First-principles data

formula; space group; system; theory; remark; on-site spring constant k_min of lanthanum in the most compliant direction [eV/Å²]; intermediate principal value of the onsite force-constant tensor Φii of the lanthanum atom [eV/Å²]; on-site IFC of La (stiffest axis) [eV/Å²]
bixbyite In2O3; Ia-3; lanthanum dopant on an indium site (LaIn), indium site of C2 point symmetry, defect with charge +2 e; DFT (PBEsol); rough, as an atom is too loosely held to be harmonic; 13.5; 16.5; 22.0